Calculated properties

Crystal  Symmetry  Functional  net magnetic moment μ [μB/atom]
TaVCr  Imma  r²SCAN  0.00
LaCuSn  P63/mmc  r2SCAN+rVV10  0.00
nickelphosphide (Ni3P)  -  r²SCAN  0.00
Tl3Sr2YO8  P21/m  r²SCAN  0.00
Sc2Ti2V3Mo5B8C4  Amm2  GGA-PBEsol  0.00
ilmenite-type CaPbO3  R-3  r²SCAN  0.00
WO3  P31m  r²SCAN  0.00
Y2Pa3C7  I4/mmm  r²SCAN  0.00
Cu2Mg7S8  P-3m1  GGA-PBEsol  0.00
Sr2Cd2SbAsF2  Pmma  r2SCAN+rVV10  0.00
LuTc2SiC  Immm  r²SCAN  0.00
Li2TaIr4Al  P4/mmm  GGA-PBEsol  0.00